DFT results

initially clean Mo(110) with 10.7 F atoms added per nm², recoil ejection of F from the surface, primary knock-on atom F in the topmost position, 2 F–Mo bonds to the slab, directed along the normal toward vacuum, 0.84 nm² cell, 0 K
functional: r2SCAN
mean F-Mo bond length between it and the substrate before the kick: 2.09 Å
net Bader charge of the kicked fluorine atom prior to recoil: -0.62 e
mean Bader charge on the bonded Mo neighbors before the kick: 0.53 e